crystal  symmetry  case  method  remark  result
L21 Cu2NiSn  -  -  TPSS  -  density of states within about 0.2 eV of the Fermi level 0.421 states/eV per atom; mean Fermi velocity 7.582 10⁵ m/s
CdMnO6Sn2  R3  -  MACE-MPA-0 (machine-learned potential)  -  lowest optical phonon at the zone centre (negative if imaginary) 110.6 cm⁻¹
AlLa2LuO6  C2/m  -3.6% [010] uniaxial strain, lateral dimensions fixed  r²SCAN  doubtful  hole mass (harmonic mean over directions) 1.284 m_e
AlCuNb2  Pmmm  under biaxial strain of +2% in the (001) plane  LAK  -  theoretical band gap 0.00 eV
In4Se3S  P3m1  -  PET-OMAD-S+D3(BJ) (machine-learned potential)  -  shear modulus (Hill average) 17.29 GPa; Young's modulus (Hill average) 44.70 GPa; elastic constant C11 67.60 GPa; elastic constant C12 27.11 GPa; elastic constant C13 18.34 GPa; elastic constant C33 61.55 GPa
AlBi2O6Ru  Pmm2  lattice parameters set to Bi2RuFeO6 values  PBE  -  density of states within about 0.2 eV of the Fermi level 0.396 states/eV per atom; spin polarisation near the Fermi level -55.88 %; largest spin moment on one atom 0.317 μB
AlS8W4  F-43m  -  PET-OMat-S (machine-learned potential)  without LO-TO splitting  top optical phonon 431 cm-1
Sr2TiPbO6  I4/m  -  PBE0  -  theoretical band gap 3.65 eV